formula; symmetry; case; functional; remark; result
NdSF; #129; Cl substitutional on S; r²SCAN with HSE06 band edges; "further charges may be stable; Its formation energy is below zero at every Fermi level, so either the crystal takes up this defect in bulk, or a competing phase that would limit it isn't listed; 4f levels left out"; "transition level above valence band (+1/0) 2.13 eV; transition level below conduction band (+1/0) 0.02 eV"
Ba2CoRhGa6 (10-11); #166; outermost layer Rh, subsurface Ga; r2SCAN; -; work function 3.70 eV
HfGe (110); #225; outermost layer a half layer of HfGe, subsurface HfGe; r2SCAN; -; work function 4.44 eV
BaTe2F10 (20-1); #15; outermost layer 2 F, subsurface F, from the bulk band edges; r²SCAN+rVV10; -; ionization energy 8.30 eV
SrMg3TiN4; #88; antisite Ti on the Mg sublattice, on the 16f position with (x, y, z) = (0.02, 0.41, 0.06); r²SCAN with HSE06 band edges; further charges may be stable; "unpaired electrons (charge +2) 0.00; unpaired electrons (charge +1) 1"
Ti6C5; C2/m; C and Ti on each other's sites, charge: 0; r2SCAN; ends as another defect, in which an exchanged atom lies far from the site that it was given; energy to exchange two nearby atoms 12.33 eV
trirutile Cr2WO6 (110); -; outermost layer O (out of 3 O), subsurface 2 O (out of 3 O) and Cr4W2O6; r²SCAN+U; -; moment within spheres of topmost atoms (Cr) 2.33 μB
AgCuAl2Te4; I-42m; Si on Al's site; r²SCAN+rVV10 with HSE06 band edges; -; "zero phonon line (hole capture at charge 0) 0.90 eV; relaxation energy (hole capture at charge 0) 0.22 eV; mean phonon energy (hole capture at charge 0) 23 meV; lower bound on the Huang Rhys factor (hole capture at charge 0) 9.5; classical barrier to nonradiative capture (hole capture at charge 0) 0.54 eV; emission peak if radiative (hole capture at charge 0) 0.68 eV"
YIr3B2 (10-10); #191; outermost layer B, subsurface 2 Ir; r2SCAN; -; work function 5.33 eV
TiGa2; I41/amd; (001) surface, ending in Ga over Ti; r2SCAN; -; surface energy 1.36 J/m2
Y3ScO6; #148; N substitutional on O, on the 18f position with (x, y, z) = (0.03, 0.21, 0.4); r²SCAN with HSE06 band edges; -; "transition level above valence band (+3/+2) 0.90 eV; transition level below conduction band (+3/+2) 5.31 eV; transition level above valence band (0/-1) 2.37 eV; transition level below conduction band (0/-1) 3.85 eV"
SnTe3O8; Ia-3; Te on Sn's site; r²SCAN with HSE06 band edges; further charges may be stable; "transition level above valence band (+2/0) 2.33 eV; transition level below conduction band (+2/0) 2.32 eV"
TiV8; #12; neutral vanadium vacancy defect, Wyckoff position 4i (0.33, 0, 0.01), V-rich limit; r2SCAN; -; defect formation energy 2.38 eV
W2MoSe6; #187; H in an interstitial position; r²SCAN+rVV10 with HSE06 band edges; -; emission width at 300 K (hole capture at charge 0) 0.23 eV
BaSr3Pd; I4mm; -; r²SCAN+rVV10; -; energy of formation -0.27 eV/atom
bismuth scandium oxide (BiScO3); #161; Sn substitutional on Bi, Δμ at the growth limit of lowest defect ΔHf; r²SCAN with HSE06 band edges; -; formation energy with Fermi level in mid gap 1.34 eV